DFT results

Formula & Symmetry & System & Theory & Remark & Result \\
\hline
Ta$_4$SbSe$_2$ & I4/mmm & - & r2SCAN+D4 & the magnetic order is undecided & magnetization M 0.00 Bohr magnetons per atom \\
CdIn$_3$GeN$_5$ (10-1) & P2$_1$ & - & DFT (r2SCAN) & - & surface energy σ 1.48 J/m² \\
CuZn$_2$AlS$_4$ (010) & Pc & - & the study of adsorption in HSE06 (starting from r2SCAN's structures) & - & CO adsorption energy (HSE06) -0.50 eV \\
Cs6Pb5InBr18 & P1 & (01-2) surface & r2SCAN+rVV10 & - & surface energy σ 0.23 J/m² \\
SrCaU$_2$O$_8$ & P2$_1$/m & - & DFT (r2SCAN) & - & V/N 13.2 Å^3/atom \\
Tm3Pt2Ga9 & Immm & - & DFT (r2SCAN) & - & V/N 17.8 Å^3/atom \\
NaCaAlH$_2$F$_4$ & P321 & - & r2SCAN+rVV10 & - & shear modulus μ 24 GPa; Young's modulus (Y) 63 GPa \\
Mg$_8$Se$_2$S$_5$Cl$_2$ & Immm & - & r2SCAN+rVV10 & - & ρ$_{calc}$ 3.00 g/cm^3; energy above the convex hull of competing phases 27 meV atom⁻¹; cohesive energy 3.94 eV atom⁻¹ \\
GaAlP$_{12}$N$_{22}$ & Pm & - & DD-r2SCANH with spin-orbit coupling & - & calculated energy gap 4.14 eV \\
MnRu$_3$Ga$_4$ & R-3m & - & DFT (r2SCAN) & - & ρ$_{calc}$ 9.72 g/cm^3; energy above the convex hull of competing phases 26 meV atom⁻¹; cohesive energy 4.55 eV atom⁻¹; density of states at the Fermi level 0.29 per eV per atom \\
HfTaNb4Ge6Sb5Te & P4mm & - & DFT (r2SCAN) & - & magnetization M 0.00 Bohr magnetons per atom \\
TaGa$_2$ & Cmcm & - & DFT (r2SCAN) & - & V/N 16.0 Å^3/atom \\
NaCuReCl$_6$ & P2$_1$ & - & r2SCAN+rVV10 & - & shear modulus μ 10 GPa; Young's modulus (Y) 27 GPa \\
SrCdHf$_2$O$_6$ (0001) & R-3 & slab: large & the study of adsorption in HSE06+D4 (starting from r2SCAN's structures) & - & E$_{ads}$(F) from HSE06+D4 2.26 eV \\
Mg3Pd4Si & P4/mmm & (110) surface & DFT (r2SCAN) & - & work function 4.16 eV \\
Nowotny–Juza lithium zinc nitride & - & - & DFT (r2SCAN) & - & bulk modulus K 129 GPa \\